DFT results

| Compound | Symmetry | Theory | Remark | Highest zone-center phonon frequency [cm-1] |
|---|---|---|---|---|
| titanium orthosilicate | Pmc2₁ | GGA-PBEsol | without LO-TO splitting | 1139 |